DFT results

DFT (PBEsol) run on Nb3Se4 in P6_3/m, (0001)-oriented surface, 3.4 Å film finished: surface energy γ = 0.76 J/m²
DFT (PBEsol) run on IrO2 in P42/mnm, (100) surface, 9.0 Å film (remark: doubtful: the cells may differ in a second way, such as a distortion that only some of them made, so their differences needn't come from the stated change) finished: work function = 6.29 eV
hybrid DFT (HSE06) run on Pt2AuAg8 in C2/m finished: computed VBM–CBM gap = 0.00 eV
SG4 run on BeCd2O3 in Cmc2_1, (1 1 0)-oriented surface, 15.0 Å film finished: ionization potential (IP) = 5.22 eV
DFT (PBEsol) run on BaLuAuTe3 in Cmcm finished: density = 8.227 g/cc, average nearest-neighbor distance ⟨dNN⟩ = 2.911 Å, unit-cell edge length a = 4.378 Å, lattice parameter b = 14.71 Å, cell length c = 11.19 Å, avg. distance from Lu to its 6 NNs = 3.039 Å
r²SCAN+D3(BJ)-ATM run on La2Y2Lu2O9 in P-3m1, substitutional Hf impurity at the Y site, 1 in 6 finished: substitution energy = 1.71 eV
mBEEF run on Ba5AuAg4 in P4/mmm finished: electronic DOS in a window of about ±0.2 eV centered on the Fermi energy = 0.863 states/eV per atom
MACE-MPA-0 (machine-learned potential) run on HfZrN2O in I4mm finished: mean atomic volume = 17.8 Å³/atom
PET-OMat-S (machine-learned potential) run on Ga4N3As in Pm, neutral As vacancy (site 1 of 2), 32-atom cell, from the pure elements finished: energy of formation = -0.14 eV
DFT (r2SCAN) run on Mg2AgGaSe4 in I-42m finished: unit-cell edge length a = 6.011 Å, cell length c = 11.33 Å
hybrid DFT (HSE06) run on CuSbTe in P2_13, substitutional I impurity at the Te site, 1 in 8 (remark: doubtful: it includes the strain energy of another functional's geometry) finished: substitution energy = 0.51 eV
HSE03 run on PdNi4 in I4/m, (1 1 0)-oriented surface, 8.0 Å film finished: computed VBM–CBM gap = 0.00 eV
TASK run on ordered Ga0.4Al0.6As0.4Sb0.6 in R3m, (11-20)-oriented surface, 8.4 Å film finished: conduction band minimum below the vacuum level = 3.58 eV
DFT (r2SCAN) run on Nb2NiAs in P2_1/m, (0 1 0)-oriented surface, 7.2 Å film finished: work function = 3.89 eV
r²SCAN+SOC run on CaLa2Te3 in P-3m1, neutral La-on-Ca antisite defect, 24-atom cell finished: electronic DOS in a window of about ±0.4 eV centered on the Fermi energy = 0.551 states/eV per atom
hybrid DFT (HSE06) run on Hf5CN4 in I4/mmm, neutral Hf vacancy (next to 4 C and 2 N), 50-atom cell finished: electronic DOS in a window of about ±0.4 eV centered on the Fermi energy = 0.201 states/eV per atom
r²SCAN+SOC run on NbW4 in C2/m, (100) surface, 19.4 Å film (remark: doubtful: it includes the strain energy of another functional's geometry) finished: surface energy γ = 3.78 J/m²
DFT (PBEsol) run on Pd4Au4Ag in I4/mmm, (1 0 0)-oriented surface, 12.7 Å film finished: surface energy γ = 1.64 J/m²
vdW-DF-cx run on Pd3Au4Cu in C2/m, neutral Pd vacancy (next to 8 Au and 4 Pd), 32-atom cell, from the pure elements (remark: doubtful: it includes the strain energy of another functional's geometry) finished: energy of formation = 1.52 eV
DFT (r2SCAN) run on Ti8C4N3O in R-3m finished: electronic DOS in a window of about ±0.4 eV centered on the Fermi energy = 0.327 states/eV per atom
hybrid DFT (HSE06) run on Ti2Ag3 in P4/nmm, (1 0 0)-oriented surface, 6.7 Å film finished: computed VBM–CBM gap = 0.00 eV
DD-r²SCANH run on cubic BAs, substitutional Co impurity at the B site, 1 in 27 (remark: doubtful: the run may have ended in a false, metastable or unconverged electronic or spin state) finished: computed E_gap (HOMO-LUMO) = 0.000 eV, net spin magnetic moment per cell = 0.250 μB, largest atomic spin magnetic moment = 0.480 μB
DFT (r2SCAN) run on YZrP2 in R-3m, (10-10)-oriented surface, 5.5 Å film finished: electronic DOS in a window of about ±0.2 eV centered on the Fermi energy = 0.754 states/eV per atom
hybrid DFT (HSE06) run on ordered Ge0.75Si0.25 in R-3 finished: electronic DOS in a window of about ±0.4 eV centered on the Fermi energy = 0.131 states/eV per atom